Compound & Case & Theory & Remark & Result \\
\hline
substrate-free HfO₂ film 5 cation layers thick, cut parallel to the (211) plane of the antipolar Pbca crystal & top and bottom surfaces each with 3 HF added per 89 Å², Miller indices of the 10.0 × 5.2 × 5.0 Å cell & one-shot HSE06 on r2SCAN+rVV10 orbitals and geometries & not checked against measurements; sensitive to the arrangement of H; the k-mesh can miss a band edge & electron affinity measured from the bulk EC to the mean of the two surface vacuum levels 2.69 eV \\
free-standing rutile (P42/mnm) TiO₂(110) slab with 6 cation layers & 2×1 cell, bare, 2 Al on Ti sites and 1 O vacancy per 38 Å² cell, dopants in the middle layers & one-shot HSE06 on r2SCAN+rVV10 orbitals and geometries & not checked against measurements; one-shot gaps come out too wide in this compound; the k-mesh can miss a band edge & depth of the conduction band minimum below the higher of the two surface vacuum levels 4.80 eV; depth of the conduction band minimum below the lower of the two surface vacuum levels 4.45 eV; computed band gap (counting any surface states) 3.59 eV \\
a free-standing (112) film of 8 cation layers cut from tetragonal (P42/nmc) ZrO2 & indexed on a 3.6 × 3.6 × 5.2 Å cell, with 1 × (O replaced by NH) on each face per 37 Å² cell & one-shot HSE06 on r2SCAN+rVV10 orbitals and geometries & not checked against measurements; sensitive to the arrangement of H; the k-mesh can miss a band edge & electron affinity averaged over both surfaces 1.48 eV; computed band gap (counting any surface states) 5.13 eV \\
free-standing rutile (P42/mnm) GeO₂(110) slab with 4 cation layers & (2×1) surface cell of 36 Å², 2 NH₃ adsorbed per side & r2SCAN+rVV10 & not checked against measurements; sensitive to the arrangement of H; the k-mesh can miss a band edge & electron affinity measured from the bulk EC to the mean of the two surface vacuum levels 3.40 eV \\